Task: estimate the r2SCAN result for CdPb3Se4 (space group I4/mmm).
Answer: lattice parameter along the a axis 6.101 Å, unit-cell edge length c 12.02 Å, ρ 7.796 g/cm^3, nearest-neighbor distance averaged over all atoms 2.933 Å, d_min(Pb–first shell) 3.004 Å and d_max from Pb to its first coordination shell 3.207 Å

Q: What does PBEsol give for cubic Laves phase Os2U?
A: The lattice parameter along the a axis is 7.439 Å, the ρ is 19.96 g/cm^3 and the nearest-neighbor distance averaged over all atoms is 2.782 Å.
Measurements on it find a = 7.512 Å (MgCu2 type) and a density of 19.42 g/cm³ (MgCu2 type (C15), 297 K, X-ray powder diffraction).

Task: estimate the r2SCAN result for Ir2SrP2 (space group I4/mmm).
Answer: lattice parameter along the a axis 3.943 Å, unit-cell edge length c 12.02 Å, ρ 9.489 g/cm^3, nearest-neighbor distance averaged over all atoms 2.541 Å, d_min(Sr–first shell) 3.271 Å and d_max from Sr to its first coordination shell 3.594 Å

Q: What does rev-vdW-DF2 give for Ge2S2SeTe (space group Cm) (at 1 GPa)?
A: The lattice parameter along the a axis is 14.24 Å, the b lattice parameter is 3.475 Å, the unit-cell edge length c is 6.633 Å, the ρ is 5.194 g/cm^3, the nearest-neighbor distance averaged over all atoms is 2.508 Å and the mean distance d_avg of the 6 nearest atoms from the Ge site is 2.650 Å.